First-principles data

Q: What does scalar-relativistic r2SCAN give for a pair of neutral B and Cr atoms in vacuum (lowest of the calculated electronic states)?
A: The gap from the lowest to the next electron configuration found with the atoms 0.1 Å apart is 0.23 eV, the gap from the lowest to the next electron configuration found with the atoms 0.125 Å apart is 0.50 eV, the gap from the lowest to the next electron configuration found with the atoms 0.15 Å apart is 0.95 eV, the gap from the lowest to the next electron configuration found with the atoms 0.5 Å apart is 0.76 eV, the gap from the lowest to the next electron configuration found with the atoms 0.6 Å apart is 0.13 eV and the gap from the lowest to the next electron configuration found with the atoms 0.7 Å apart is 0.58 eV.

Q: What does ωB97M-V//ωB97X-D3(BJ) give for the process PtCl(CO)2(g) + e⁻ → Pt(CO)2(g) + Cl⁺(g) + 2e⁻ (remark: not checked against measurements)?
A: The thermodynamic threshold (T = 0 K) is 15.13 eV.

Q: What does optB88-vdW//rev-vdW-DF2 give for the reaction NHN* → N2* + H* on Mo/N-terminated β-Mo2N(001) (remark: the same calculation in rev-vdW-DF2 missed its lab check)?
A: The activation energy (Ea) relative to the adsorbed reactant state is 0.93 eV.

Q: What does RPBE on rescaled PBEsol geometries give for the (132) surface of CoSi2 (fluorite structure, unreconstructed, terrace ending in a whole Si-Co-Si layer, vicinal to (111), third lowest-energy edge termination in PBEsol at midway chemical potentials, whose least coordinated atom is Co with 4 neighbours, with 1 fewer Si atom per period than the crystal and its terraces would have) (remark: not checked against measurements)?
A: The work function is 4.43 eV.

Task: estimate the r2SCAN+rVV10 result for a C atom (in a molecule with no bond to the surface; bonded to H, N and C; one of 2 alike) of intact adsorbed pyrrole on α-cristobalite SiO2(101) with 4.9 single silanols per nm² (coverage 0.61 per nm²).
Answer: C–H bond length 1.08 angstrom, C–N bond length 1.37 angstrom, d_C-C 1.38 angstrom and height z (z = 0 at the top heavy atom of the adsorbate-free surface) 2.3 angstrom

Task: estimate the r2SCAN with semicore states result for an O atom (bonded to 4 In at 2.08 to 2.26 Å) in amorphous In-Ga-Zn oxide (In:Ga:Zn = 2:1:1) (defect-free, quenched sample 3) (remark: such values missed their lab check; a learned potential made the glass; the sign means little, as η is near 1).
Answer: ¹⁷O C_Q 2.27 MHz

Task: estimate the PBE0-D3(BJ)/SMD//B3LYP-D4 result for the aqueous reaction H2O + H8Si4 (SMILES [SiH2]1[SiH2][SiH2][SiH2]1) → SiH2(OH)(SiH2SiH2SiH3) (1 M undissociated species in pure water, implicit solvent only) (remark: checked against only a few measurements).
Answer: reaction free energy at 25 °C -78.5 kJ mol⁻¹

Task: estimate the PBE0-D3(BJ)//ωB97X-D3(BJ) result for the gas-phase ion-pair formation e⁻ + MeNH2 → CH3⁺ + NH2⁻ + e⁻ (parent molecule: methylamine) (remark: not checked against measurements).
Answer: thermodynamic threshold (T = 0 K) 12.95 eV

Q: What does r2SCAN+rVV10 give for ruthenium cluster (n = 2) on a bare MgO(100) substrate (most stable configuration found, no reaction with the surface) (remark: this method missed its lab check)?
A: The energy per atom to break the cluster up completely into isolated adatoms on the surface is 1.29 eV, the energy cost of splitting off one atom as an isolated adatom is 2.58 eV, the formation energy per atom relative to the bulk metal is 4.05 eV and the Eb = (E_slab + n E_atom − E_cluster/slab)/n is 2.62 eV.

Q: What does rev-vdW-DF2 give for *SiH2N(CH3)2 → *N(CH3)2 + *SiH2 on the Si-terminated (110) facet of Mo3Si (remark: this method missed its lab check; further bonds break past the saddle)?
A: The activation energy (Ea) relative to the adsorbed reactant state is 0.78 eV.

Task: estimate the RPBE//rev-vdW-DF2 result for CC(C)O adsorbed on Mo(111) (remark: the same calculation in rev-vdW-DF2 missed its lab check).
Answer: E_f [CH4(g)/H2O(g)/H2(g) reference] 4.58 eV

Q: What does PBEsol ΔSCF on r2SCAN+rVV10 geometries give for a C atom (bonded to O and Mo; one of 4 alike) of intact adsorbed Mo(CO)6 on Ir(111), with a quarter layer of O in fcc hollows (2×2) (coverage 0.98 per nm²) (remark: its lab check passed, but had no case like this; partly dissociated, with a bond stretched by over 18%; at best metastable, as a reacted form is lower; a bond of the surface opens)?
A: The C 1s binding energy (referenced to the Fermi level, calibrated to one measured line) is 286.10 eV.

Task: estimate the r²SCAN result for vacancy-compensated, anion-doped Pca2₁ Hf0.5Zr0.5O2 with N on 3.12% of anion sites and 1.56% of O sites empty (mechanically free, single Hf16Zr16O61N2 SQS, monodomain, long axis as 1, polarization as 3, sign of P taken from the fluorite reference) (remark: not checked against measurements).
Answer: piezoelectric charge coefficient (d33) -1.0 pm/V, piezoelectric charge coefficient (d31) -3.0 pm/V, piezoelectric charge coefficient (d32) -2.2 pm/V, piezoelectric charge coefficient (d15) -2.7 pm/V, piezoelectric charge coefficient (d24) 7.6 pm/V and d33,f with in-plane substrate clamping, along c -2.52 pm/V

Q: What does DD-PBE0 on r2SCAN geometries give for copper interstitial in amorphous Al3O3N (charge q = +1, average of all cells) (remark: not checked against measurements; a learned potential made the glass)?
A: The migration energy barrier to a distance of 10 Å, referenced to the lowest site is 2.39 eV.

Task: estimate the HSE06 on r2SCAN geometries result for an O atom (bonded to 2 In and 1 Zn; 3.81 Å from the defect) at an O vacancy holding one H (charge -1; as H on metal; the missing O was bonded to 2 In and 1 Zn; nearest metals Zn at 1.8 Å, In at 2.3 Å, In at 2.3 Å, Ga at 3.2 Å and Ga at 3.7 Å) in reduced-density amorphous InGaZnO4 (ρ = 4.75 g cm⁻³) (remark: such values missed their lab check; a learned potential made the glass; metals trap two of the electrons, and in HSE06 such forms are almost never as stable as charge +1).
Answer: ¹⁷O C_Q 4.33 MHz

Q: What does rev-vdW-DF2//r2SCAN+rVV10 give for the reaction MoCl5 → MoCl4* + Cl* at a full inhibitor layer of aniline (bound by aniline + OH* → C6H6N* + H2O; 3.6 per nm²) on native cobalt oxide, modelled as wurtzite CoO(0001) with 5.7 bridging OH/nm² (1.40 nm² periodic slab model) (remark: not checked against measurements; its electronic state is in doubt; the top may be a constrained point on the way into the layer; this method nearly closes the oxide's gap)?
A: The ΔETS (vs. separated reactants) is -0.99 eV and the TS energy on the inhibited surface relative to that on the uninhibited surface, each at its best site is 2.74 eV.

Q: What does PBE0-D3(BJ)//ωB97X-D3(BJ) give for the gas-phase ion-pair formation e⁻ + GaMe2(nBu) → GaMe2⁺ + nBu⁻ + e⁻ (remark: not checked against measurements)?
A: The thermodynamic threshold (T = 0 K) is 9.01 eV.

Q: What does r2SCAN ΔSCF give for an O atom (neighbours Zn at 1.92 Å (which has 4 O), Zn at 1.98 Å (4 O), Zn at 2.01 Å (4 O), In at 2.25 Å (5 O)) in amorphous In-Zn oxide (In:Zn = 1:5) (defect-free, quenched sample 1) (remark: not checked against measurements; a learned potential made the glass)?
A: The core-electron binding energy shift ΔCEBE of O 1s from the O mean in the defect-free film is 0.01 eV.

Task: estimate the HSE06 on r2SCAN+rVV10 geometries result for Pca2₁ HfO2 with 3.12% Ca on cation sites, compensated by vacancies on 1.56% of O sites ((111) layer under equibiaxial strain of +2%, one Hf31CaO63 special quasi-random cell, domain-wall-free switching through Pbcm with oxygen displaced across the cation layers).
Answer: calculated electronic band gap (at the transition state) 5.09 eV

Q: What does ωB97M-V//PBE0-D3(BJ) give for the gas-phase reaction BH2(NMe2) → BH2 + NMe2 (remark: not checked against measurements)?
A: The bond dissociation enthalpy (BDE) at 298 K is 559.2 kJ mol⁻¹, the reaction free energy at 298 K and 1 bar is 504 kJ mol⁻¹, the reaction free energy at 500 K and 1 bar is 467 kJ mol⁻¹ and the reaction free energy at 700 K and 1 bar is 431 kJ mol⁻¹.

Q: What does r²SCAN give for an O atom (bonded to 3 Ga; 3.33 Å from the defect) at an O vacancy (charge +2; the missing O was bonded to 3 Ga; nearest metals Ga at 2.1 Å, Ga at 2.4 Å, Ga at 3.0 Å, Ga at 3.2 Å and Ga at 3.5 Å) in amorphous Ga2O3 (remark: such values missed their lab check; a learned potential made the glass; the structure isn't a minimum in HSE06; includes a lasting rearrangement of the glass)?
A: The ¹⁷O C_Q is 4.67 MHz and the electric field gradient asymmetry parameter is 0.14.

Q: What does optB88-vdW//rev-vdW-DF2 give for the dissociation of adsorbed CH3N(CH3)CHCH2 into adsorbed CH3N(CH3)CCH2 and H on the Al/Ni-terminated NiAl(110) surface (remark: not checked against measurements)?
A: The reaction energy at infinite separation of the adsorbed species is 0.09 eV.

Q: What does RPBE//rev-vdW-DF2 give for the reaction SiF2* → SiF* + F* on Si-terminated C54-TiSi2(111) (remark: not checked against measurements)?
A: The reaction energy at infinite separation of the adsorbed species is 0.41 eV.

Task: estimate the scalar-relativistic r2SCAN result for an isolated pair of neutral Na and Ag atoms (lowest electronic state found).
Answer: gap from the lowest to the next electron configuration found with the atoms 0.5 Å apart 0.57 eV, gap from the lowest to the next electron configuration found with the atoms 0.8 Å apart 0.95 eV, gap from the lowest to the next electron configuration found with the atoms 0.9 Å apart 0.52 eV, gap from the lowest to the next electron configuration found with the atoms 1 Å apart 0.05 eV, gap from the lowest to the next electron configuration found with the atoms 1.1 Å apart 0.24 eV and gap from the lowest to the next electron configuration found with the atoms 1.2 Å apart 0.75 eV

Q: What does optB88-vdW//rev-vdW-DF2 give for the reaction RuH(PF3)4* → Ru(PF3)4* + H* on Ru/Si-terminated CsCl-type RuSi(110) (remark: this method puts whole depositions too far uphill)?
A: The reaction energy at infinite separation of the adsorbed species is -0.54 eV.

Task: estimate the B2GP-PLYP-D3(BJ)//ωB97X-D3(BJ) result for the gas-phase dissociative electron attachment e⁻ + VCp2 → VCp + Cp⁻ (remark: not checked against measurements).
Answer: thermodynamic threshold (T = 0 K) 3.30 eV

Q: What does harmonic transition-state theory on r2SCAN+rVV10//rev-vdW-DF2 give for scission of surface-bound SiH3SiH2 into surface-bound SiH3 and SiH2 on W(110) (remark: the same calculation in rev-vdW-DF2 missed its lab check on barriers; the path may rise further; the barrier may be far too high, as the path may not begin at the reactant's lowest pose; only an estimate, as no saddle converged; further bonds break past the saddle)?
A: The log10 of the backward rate constant in site⁻¹ s⁻¹ at 300 °C and unit coverages is -9.5.

Q: What does ωB97M-V//ωB97X-D3(BJ) give for the reactant complex of the gas-phase protolysis MoH2Cp2 + HCOOH → MoH2(HCOO)Cp + CpH (multiplicity: singlet) (remark: not checked against measurements)?
A: The relative enthalpy ΔH at 298 K (isolated reactants taken as zero) is -39.2 kJ mol⁻¹.

Task: estimate the DFT-LDA result for monoclinic (P21/c) HfO2 with N on 6.25% of the anion sites and compensating vacancies on 3.12% of the O sites (stress-free, Hf32O58N4 cell) (remark: not checked against measurements).
Answer: mean optical dielectric constant 5.13

Task: estimate the PBEsol + Boltzmann transport with a constant mean free path result for ReCoB (Pnma) (r2SCAN cell and atomic positions, with c > a > b) (remark: not checked against measurements).
Answer: orbital contribution to the transverse MR ratio (3-axis avg., B·λ = 100 T·nm) 1.8 %, orbital contribution to the transverse MR ratio (3-axis avg., B·λ = 1000 T·nm) 47 %, orbital Δρ∥/ρ0 averaged over three axes at Bℓ = 100 T·nm 0.76 % and orbital Δρ∥/ρ0 averaged over three axes at Bℓ = 1000 T·nm 12 %

Task: estimate the r²SCAN result for an O atom (bonded to 3 Ga; 3.39 Å from the defect) (the lower in shift of 2 such) at an O vacancy (charge +2; the missing O was bonded to 2 Ga and 1 Zn; nearest metals Ga at 2.0 Å, Zn at 2.4 Å, Ga at 2.9 Å, Ga at 3.0 Å and Ga at 3.1 Å) in amorphous Ga-Zn-O with Ga:Zn = 5:1 (remark: not checked against measurements; a learned potential made the glass; includes a lasting rearrangement of the glass; without the cell's charged background, about 0.2 eV higher per unit of positive charge; with the core hole its sign may differ).
Answer: initial-state ΔBE(O 1s) vs. the O mean in the defect-free film 0.40 eV and initial-state contribution to the O 1s binding energy shift, referenced to the same atom with no defect present -0.03 eV

Q: What does HSE06 (relaxed in HSE06) + transition-state theory with r2SCAN prefactors give for oxygen vacancy in amorphous In–Ga–Zn–O (In:Ga:Zn = 10:1:1) (S2 (177-atom structural model)) (remark: a learned potential made the glass; not checked against measurements)?
A: The log10 diffusion coefficient (cm²/s) of the defect with charge +2 at T = 100 °C is -20.2, the log10 diffusion coefficient (cm²/s) of the defect with charge +2 at T = 200 °C is -16.3, the log10 diffusion coefficient (cm²/s) of the defect with charge +2 at T = 300 °C is -13.7 and the log10 diffusion coefficient (cm²/s) of the defect with charge +2 at T = 400 °C is -11.9.